Computed values

NdRh3Sb2 [C2/m] by RPBE (remark: +0.08 eV on another face) → RPBE adsorption energy of N relative to that of O 0.753 eV